Calculated properties

| Formula | Case | Theory | Remark | Result |
|---|---|---|---|---|
| amorphous In-Ga-Zn oxide (In:Ga:Zn = 1:3:2) | O atom (neighbours Ga at 1.85 Å (which has 4 O), Zn at 1.92 Å (4 O), Zn at 1.93 Å (4 O)), defect-free, quenched sample 2, 1 eV broadening, energy scale calibrated to ZnO's measured peak | r2SCAN with a full core hole | not checked against measurements; a learned potential made the glass | O K-edge absorption cross section at the 1st of 2 peaks 1.12 Mb; σ_peak (O K-edge, 2nd of 2 peaks) 0.60 Mb |
| a-InGaZnO (In:Ga:Zn = 5:1:6) | O atom (neighbours Zn at 1.93 Å (which has 4 O), In at 2.08 Å (5 O), In at 2.19 Å (6 O)), defect-free, quenched sample 3, 1 eV broadening, energy scale calibrated to ZnO's measured peak | LAK with a full core hole on r2SCAN geometries | not checked against measurements; a learned potential made the glass | O K-edge absorption cross section at the 1st of 4 peaks 0.63 Mb; σ_peak (O K-edge, 2nd of 4 peaks) 0.62 Mb; O K-edge XANES peak cross-section (peak 3 of 4) 0.77 Mb; O K-edge XAS intensity at the top of peak 4 of 4 (as a cross section) 0.45 Mb |
| amorphous In-Ga-Zn oxide (In:Ga:Zn = 4:2:3) | O atom (neighbours In at 2.08 Å (which has 5 O), In at 2.11 Å (6 O), In at 2.15 Å (5 O)), defect-free, quenched sample 2, 1 eV broadening, energy scale calibrated to ZnO's measured peak | r2SCAN with a full core hole | not checked against measurements; a learned potential made the glass | O K-edge absorption cross section at the 1st of 4 peaks 1.13 Mb; σ_peak (O K-edge, 2nd of 4 peaks) 0.59 Mb; O K-edge XANES peak cross-section (peak 3 of 4) 0.69 Mb; O K-edge XAS intensity at the top of peak 4 of 4 (as a cross section) 0.45 Mb |
| amorphous InGaZnO4 of low density (5.53 g/cm³) | O atom (neighbours Ga at 1.89 Å (which has 5 O), Zn at 1.93 Å (4 O), Zn at 1.95 Å (4 O), Zn at 2.20 Å (5 O)), defect-free, quenched sample 3, 1 eV broadening, energy scale calibrated to ZnO's measured peak | r2SCAN with half a core hole | not checked against measurements; a learned potential made the glass | O K-edge absorption cross section at the 1st of 3 peaks 1.47 Mb; σ_peak (O K-edge, 2nd of 3 peaks) 0.71 Mb; O K-edge XANES peak cross-section (peak 3 of 3) 0.53 Mb |